- Sb on Ta's site in amorphous TaB2, mean over sites: r2SCAN (remark: not checked against measurements; a learned potential made the glass; some hops end in hardly any well; sites were chosen for an easy hop of the host's atom) E_m into a neighbouring V_Ta 0.86 eV
- P-for-Ta substitution in amorphous TaB2, mean over sites: r2SCAN (remark: not checked against measurements; a learned potential made the glass; sites were chosen for an easy hop of the host's atom) E_m into a neighbouring V_Ta 0.55 eV
- V atom occupying an Ta site in amorphous TaC, mean over sites: PBEsol on r2SCAN geometries (remark: not checked against measurements; a learned potential made the glass; sites were chosen for an easy hop of the host's atom) E_m into a neighbouring V_Ta 1.23 eV
- P on Ta's site in amorphous Ta50C25N25, mean over sites: PBEsol on r2SCAN geometries (remark: not checked against measurements; a learned potential made the glass; sites were chosen for an easy hop of the host's atom) E_m into a neighbouring V_Ta 0.83 eV
- Ga-for-Ta substitution in amorphous Ta50N32O18, mean over sites: RPBE on r2SCAN geometries (remark: not checked against measurements; a learned potential made the glass; other atoms move most in some hops; some hops don't start from their lowest state; some hops end in hardly any well; sites were chosen for an easy hop of the host's atom) E_m into a neighbouring V_Ta 0.60 eV